Simulation summary

The 99 O atoms in amorphous phase of In-Ga-Zn-O with 1:2:1 cation stoichiometry (undefected host, quenched structure no. 1) was studied in HSE06 on r2SCAN geometries (remark: such values missed their lab check; a learned potential made the glass), where its mean absolute ¹⁷O quadrupolar coupling constant C_Q over all sites equals 4.15 MHz, its average magnitude of C_Q(¹⁷O) for the 57 O atoms bonded to 3 metals equals 5.19 MHz and its average magnitude of C_Q(¹⁷O) for the 42 O atoms bonded to 4 metals equals 2.73 MHz. The 108 O atoms in amorphous indium-gallium oxide (3:1 In:Ga) (undefected host, quenched structure no. 3) was studied in r2SCAN with semicore states (remark: such values missed their lab check; a learned potential made the glass), where its mean absolute ¹⁷O quadrupolar coupling constant C_Q over all sites equals 3.51 MHz, its average magnitude of C_Q(¹⁷O) for the 52 O atoms bonded to 3 metals equals 4.62 MHz and its average magnitude of C_Q(¹⁷O) for the 56 O atoms bonded to 4 metals equals 2.48 MHz. Within r2SCAN with semicore states, the amorphous phase of In-Ga-Zn-O with 2:2:1 cation stoichiometry (defectless) (remark: such values missed their lab check; a learned potential made the glass) is found to have an ensemble average of the mean ¹⁷O C_Q magnitude over 8 quenched structures of 3.97 MHz, a mean ¹⁷O QCC magnitude (C_Q, lowest of 8 quenched configurations) of 3.70 MHz, a mean absolute C_Q(¹⁷O), max. of 8 quenched samples of 4.12 MHz, a scatter (1σ) of the mean size of the quadrupole coupling C_Q of ¹⁷O (over 8 quenched samples) of 0.15 MHz, a mean size of the quadrupole coupling C_Q of ⁶⁷Zn (mean over 8 quenched samples) of 21.1 MHz and a mean size of the quadrupole coupling C_Q of ⁶⁷Zn (lowest of 8 quenched samples) of 18.1 MHz. Within r2SCAN, the 96 O atoms in a-InGaZnO4 (cooling rate 3 K/ps) (undefected host, quenched structure no. 1) (remark: such values missed their lab check; a learned potential made the glass) is found to have a mean absolute ¹⁷O quadrupolar coupling constant C_Q over all sites of 3.64 MHz, an average magnitude of C_Q(¹⁷O) for the 46 O atoms bonded to 3 metals of 4.74 MHz and an average magnitude of C_Q(¹⁷O) for the 50 O atoms bonded to 4 metals of 2.63 MHz. The 90 O atoms in amorphous In-Ga-Zn oxide (In:Ga:Zn = 1:1:2) (defect-free, quenched sample 6) was studied in r2SCAN (remark: such values missed their lab check; a learned potential made the glass), where its mean absolute ¹⁷O quadrupolar coupling constant C_Q over all sites equals 3.53 MHz, its average magnitude of C_Q(¹⁷O) for the 35 O atoms bonded to 3 metals equals 5.06 MHz and its average magnitude of C_Q(¹⁷O) for the 54 O atoms bonded to 4 metals equals 2.55 MHz. Within r2SCAN with semicore states, the 96 O atoms in amorphous Ga-Zn oxide (Ga:Zn = 2:1) (defect-free, quenched sample 2) (remark: such values missed their lab check; a learned potential made the glass) is found to have a mean absolute ¹⁷O quadrupolar coupling constant C_Q over all sites of 4.78 MHz, an average magnitude of C_Q(¹⁷O) for the 76 O atoms bonded to 3 metals of 5.10 MHz and an average magnitude of C_Q(¹⁷O) for the 18 O atoms bonded to 4 metals of 3.35 MHz. Within LAK on r2SCAN geometries, the 108 O atoms in amorphous indium-gallium oxide (1:1 In:Ga) (undefected host, quenched structure no. 1) (remark: such values missed their lab check; a learned potential made the glass) is found to have a mean absolute ¹⁷O quadrupolar coupling constant C_Q over all sites of 3.86 MHz, an average magnitude of C_Q(¹⁷O) for the 68 O atoms bonded to 3 metals of 4.66 MHz and an average magnitude of C_Q(¹⁷O) for the 40 O atoms bonded to 4 metals of 2.49 MHz. Within LAK on r2SCAN geometries, the 105 O atoms in amorphous phase of In-Ga-Zn-O with 10:1:1 cation stoichiometry (undefected host, quenched structure no. 3) (remark: such values missed their lab check; a learned potential made the glass) is found to have a mean absolute ¹⁷O quadrupolar coupling constant C_Q over all sites of 2.76 MHz, an average magnitude of C_Q(¹⁷O) for the 29 O atoms bonded to 3 metals of 4.10 MHz and an average magnitude of C_Q(¹⁷O) for the 76 O atoms bonded to 4 metals of 2.25 MHz. The 96 O atoms in amorphous In-Ga-Zn oxide (In:Ga:Zn = 5:1:3) (defect-free, quenched sample 4) was studied in HSE06 on r2SCAN geometries (remark: such values missed their lab check; a learned potential made the glass), where its mean absolute ¹⁷O quadrupolar coupling constant C_Q over all sites equals 3.24 MHz, its average magnitude of C_Q(¹⁷O) for the 28 O atoms bonded to 3 metals equals 5.09 MHz and its average magnitude of C_Q(¹⁷O) for the 68 O atoms bonded to 4 metals equals 2.48 MHz. Within HSE06 on r2SCAN geometries, the 90 O atoms in amorphous In-Zn oxide (In:Zn = 1:1) (defect-free, quenched sample 1) (remark: such values missed their lab check; a learned potential made the glass) is found to have a mean absolute ¹⁷O quadrupolar coupling constant C_Q over all sites of 2.71 MHz, an average magnitude of C_Q(¹⁷O) for the 18 O atoms bonded to 3 metals of 4.53 MHz and an average magnitude of C_Q(¹⁷O) for the 71 O atoms bonded to 4 metals of 2.27 MHz. Within HSE06 on r2SCAN geometries, the 96 O atoms in amorphous phase of In-Ga-Zn-O with 3:1:2 cation stoichiometry (undefected host, quenched structure no. 4) (remark: such values missed their lab check; a learned potential made the glass) is found to have a mean absolute ¹⁷O quadrupolar coupling constant C_Q over all sites of 3.48 MHz, an average magnitude of C_Q(¹⁷O) for the 34 O atoms bonded to 3 metals of 4.87 MHz and an average magnitude of C_Q(¹⁷O) for the 61 O atoms bonded to 4 metals of 2.74 MHz. Within LAK on r2SCAN geometries, the 91 O atoms in amorphous phase of In-Ga-Zn-O with 2:1:2 cation stoichiometry (undefected host, quenched structure no. 2) (remark: such values missed their lab check; a learned potential made the glass) is found to have a mean absolute ¹⁷O quadrupolar coupling constant C_Q over all sites of 2.86 MHz, an average magnitude of C_Q(¹⁷O) for the 29 O atoms bonded to 3 metals of 4.26 MHz and an average magnitude of C_Q(¹⁷O) for the 61 O atoms bonded to 4 metals of 2.21 MHz. The 84 O atoms in amorphous phase of In-Ga-Zn-O with 1:3:6 cation stoichiometry (undefected host, quenched structure no. 3) was studied in HSE06 on r2SCAN geometries (remark: such values missed their lab check; a learned potential made the glass), where its mean absolute ¹⁷O quadrupolar coupling constant C_Q over all sites equals 3.93 MHz, its average magnitude of C_Q(¹⁷O) for the 42 O atoms bonded to 3 metals equals 5.04 MHz and its average magnitude of C_Q(¹⁷O) for the 42 O atoms bonded to 4 metals equals 2.83 MHz. The 81 O atoms in amorphous In-Zn oxide (In:Zn = 1:3) (defect-free, quenched sample 4) was studied in r2SCAN (remark: such values missed their lab check; a learned potential made the glass), where its mean absolute ¹⁷O quadrupolar coupling constant C_Q over all sites equals 2.38 MHz, its average magnitude of C_Q(¹⁷O) for the 6 O atoms bonded to 3 metals equals 3.65 MHz, its average magnitude of C_Q(¹⁷O) for the 71 O atoms bonded to 4 metals equals 2.30 MHz and its average magnitude of C_Q(¹⁷O) for the 4 O atoms bonded to 5 metals equals 1.93 MHz. Within LAK on r2SCAN geometries, the 102 O atoms in amorphous phase of In-Ga-Zn-O with 2:3:1 cation stoichiometry (undefected host, quenched structure no. 2) (remark: such values missed their lab check; a learned potential made the glass) is found to have a mean absolute ¹⁷O quadrupolar coupling constant C_Q over all sites of 3.90 MHz, an average magnitude of C_Q(¹⁷O) for the 64 O atoms bonded to 3 metals of 4.70 MHz and an average magnitude of C_Q(¹⁷O) for the 37 O atoms bonded to 4 metals of 2.49 MHz.